Within r2SCAN ΔSCF on r2SCAN+rVV10 geometries, a Cl atom (bonded to Mo; Cl-Mo 2.24 Å) of intact adsorbed MoOCl4 on dehydrated a-SiO₂ (strained, exposed Si sites, 1.4 free OH nm⁻²) (θ = 0.69 nm⁻²) (remark: its lab check passed, but had no case like this; one small patch, and a learned potential made the glass; the surface is metastable, as it has a lower form; at best metastable, as a reacted form is lower; less sure, as electrons probably drifted into a level that the hole pulls down) is found to have a core-level Cl 2p3/2 binding energy (from the vacuum level of the adsorbate-free surface, calibrated to one measured line) of 206.01 eV. Within transition-state theory on rev-vdW-DF2//r2SCAN+rVV10, the reaction As (adatom) + Si (top layer) → As (top layer) + Si (adatom) (an adatom's exchange into the top layer) on clean Si(001)-(2×1) surface, εxx = εyy = +3.0% (2.51 nm² surface cell) (remark: not checked against measurements; a bare dimer is flat rather than buckled in some state; a structure isn't fully relaxed; its electronic state is in doubt; on this stretched face a flat dimer may be lower) is found to have a log10 of the rate constant of crossing the barrier in s⁻¹ (400 °C) of 4.8, a log10 of the rate constant of crossing the barrier in s⁻¹ (600 °C) of 6.7, a log10 of the rate constant of crossing the barrier in s⁻¹ (800 °C) of 7.9 and a log10 of the rate constant of crossing the barrier in s⁻¹ (1000 °C) of 8.7. An O atom (neighbours Ga at 1.84 Å (which has 4 O), Ga at 1.87 Å (4 O), Ga at 2.08 Å (5 O); 3.33 Å from the defect) at an O vacancy (charge +2; the missing O was bonded to 3 Ga; nearest metals Ga at 2.2 Å, Ga at 2.3 Å, Ga at 2.7 Å, Ga at 3.3 Å and Ga at 3.8 Å) in Ga₂O₃ with an amorphous structure was studied in LAK with a full core hole on r2SCAN geometries (remark: such values missed their lab check; a learned potential made the glass), where its shift of the onset of the O K-edge absorption (relative to the same atom without the defect) equals 0.60 eV and its shift of the centroid of the O K-edge absorption (relative to the same atom without the defect) equals -0.16 eV. Within r2SCAN with HSE06 band edges, an interstitial molybdenum atom in diamond (carbon) (remark: a lower state may be missing; not converged with the cell's size) is found to have a zero phonon line (electron capture at charge +1) of 4.36 eV, a relaxation energy (electron capture at charge +1) of 0.43 eV, a mean phonon energy (electron capture at charge +1) of 108 meV, a lower bound on the Huang Rhys factor (electron capture at charge +1) of 4.0, a classical barrier to nonradiative capture (electron capture at charge +1) of 8.87 eV and an emission width at 300 K (electron capture at charge +1) of 0.52 eV. Within HSE06, oxygen-site arsenic in α-aluminium oxide (charge 0, spin 1/2, about C2 symmetry, nucleus: As with 4 Al at 2.15 to 2.28 Å, part of the defect and with the most spin) is found to have a quadrupole coupling eQVzz/h of ⁷⁵As of 353 MHz, a field-gradient asymmetry η of 0.05, a net spin on the atom (in its Voronoi cell) of 0.595 electrons, a net s spin on the atom (in its PAW sphere) of 0.006 electrons, a net p spin on the atom (in its PAW sphere) of 0.376 electrons and a net d spin on the atom (in its PAW sphere) of 0.003 electrons. The reaction AlMe2(OiPr) → AlC4H10O* + CH3* (AlMe2(OiPr) = isopropoxodimethylaluminium) on clean W(110) surface (1.13 nm² supercell) was studied in rev-vdW-DF2//r2SCAN+rVV10 (remark: r2SCAN+rVV10 missed its lab check on barriers; an unconfirmed saddle), where its activation barrier (from the adsorbed state) equals 0.03 eV and its transition-state energy (relative to the separated reactants) equals -2.55 eV. Indium-site vanadium in ZnInGaO₄ (IGZO) in R3m (ordered cell, q = +2, no phonon-electron scattering, n_def = 1e20 cm⁻³, isotropic average) was studied in HSE06 (partly with r2SCAN force constants) + T-matrix and Boltzmann transport (remark: the same calculation in r2SCAN missed its lab check on dopants that give free carriers; the defect's scattering is probably a little low; the change in the bonds probably reaches beyond the atoms calculated; the real, disordered material conducts heat much less well; probably a little high, from the phonon mesh), where its reduction of the lattice thermal conductivity at 300 K equals 28 % and its added thermal resistivity at 300 K equals 15 m K/kW. The reaction Si-O + H2 → Si-H + H-O of one molecule with one Si-O bond in phosphosilicate glass with one P to eight Si (modelled as Si32P4O74) (at one 1.63 Å bond picked for a low transition state, with the attacked Si bonded to 4 O, and the leaving O to 2 Si at an angle of 132° to the bond) was studied in r2SCAN on r2SCAN+rVV10 geometries (remark: not checked against measurements; the glass is a bond-switching model), where its energy of the molecule beside the bond before it reacts (relative to the free gas and the empty glass) equals -0.05 eV. the aqueous cleavage of the Si-Cl bond of Si(OSiH3)(OH)2-Cl (a cluster model of SiO2 with leftover Cl) by water (adduct-free direct route in pure H₂O, 3 explicit waters in addition to the reactants) was studied in ωB97M-V/SMD//B3LYP-D4 (remark: this method missed its lab check), where its gas-phase electronic part of the Gibbs energy barrier at 25 °C equals -4.6 kJ/mol, its continuum solvation part of the Gibbs energy barrier at 25 °C equals -4.2 kJ/mol, its zero-point part of the Gibbs energy barrier at 25 °C equals 5.6 kJ/mol, its thermal enthalpy part of the Gibbs energy barrier at 25 °C equals 1.6 kJ/mol and its entropic (-TΔS) part of the Gibbs energy barrier at 25 °C equals 41.2 kJ/mol. GaAs:Be (F-43m, N_Be = 6.9×10²⁰ cm⁻³, 3.12% of Ga sites) (periodic charge-neutral doping, pristine r2SCAN lattice constants, SOC not included) was studied in r²SCAN (remark: not checked against measurements), where its band velocity relative to the undoped band's (corrected for the array's band folding, at the Fermi surface) equals 0.99, its spectral weight kept by the unfolded band (at the Fermi surface) equals 99 %, its share of the band on Be (at the Fermi surface) equals 0.7 % and its share of the band on the replaced atom before doping (at the Fermi surface) equals 0.9 %. Mo on Rh's site in Rh in Fm-3m was studied in PBEsol (remark: this method missed its lab check), where its isotropic principal value of the elastic dipole (positive if it expands the crystal) equals 2.8 eV. Within ωB97M-V//ωB97X-D3(BJ), gaseous Fe(CO)3(N2)⁺ (cation of: tricarbonyl(dinitrogen)iron) (remark: a ground state's spin is unsure) is found to have a ground-state spin multiplicity of 4.